First-principles data

We ran DFT-r2SCAN on the chlorine-vacancy pair (Cl<sub>Te</sub>–V<sub>Zn</sub>) in ZnTe (charge -1, C3v symmetry, atom: the defect's Cl, with 3 Zn as neighbours) and found that its on-site force constant along the stiffest axis (all other atoms fixed) is 2.41 eV/Å², its self-force constant along the middle principal axis with the rest of the lattice frozen is 2.35 eV/Å² and its minimum principal value of the onsite force-constant tensor Φ<sub>ii</sub> (all other atoms clamped) is 1.75 eV/Å².